Computed values

## α-quartz SiO2(0001) with 9.7 geminal silanols per nm², band of the torsion of OH bonded to Si (one mode per cell) at the reacting site after the step O-H* + SiMe3(NMe2) → O-SiMe3* + HNMe2, 1.4 nm² cell
r2SCAN+rVV10 results
remark: such values missed their lab check in r2SCAN+rVV10; the product may have lower forms; less sure, as it couples to atoms that were held
harmonic wavenumber: 731 1/cm
harmonic frequency with H replaced by D: 520 1/cm